TiAg2CaS4 [I-4, no. 82] was studied in OFR2, where its directionally averaged hole effective mass (harmonic mean) equals 1.239 m₀. Within HSE, Rb2ZrCl2Br4 [C2/m] (+1% uniaxial strain along [010]) is found to have a theoretical bandgap energy of 4.1 eV. Ag2BeGeS4 [I-4, no. 82] was studied in TASK, where its theoretical lowest direct band-gap energy E_dir equals 2.619 eV. Within LDA (VWN), Ga2Pt2YSr [P-3m1, no. 164] is found to have a DOS near EF (about ±0.2 eV) of 0.560 states/eV per atom.